Computed values

PdPtTe2 (P-3m1, #164), external pressure of 2 GPa
functional: GGA-PBEsol
DOS within ~0.2 eV of E_F: 0.519 states/eV per atom

Sr2MnCoO6 (P4/mmm, #123), (100)-plane biaxial strain: -2.4%, cell clamped out of plane
functional: LDA
magnetic moment: 0.44 Bohr magnetons per atom

ZrGe3Si2N8 (Pm)
functional: GGA-PBE
volumetric mass density: 4.444 g cm⁻³
⟨d_NN⟩: 1.805 Å
length of lattice vector a: 8.061 Å
cell parameter along the b axis: 3.098 Å
unit-cell edge length c: 8.070 Å
conventional unit-cell parameter β: 117.8 deg

AlVO4 (P-421m)
functional: GGA-PBEsol
calculated bandgap energy: 0.91 eV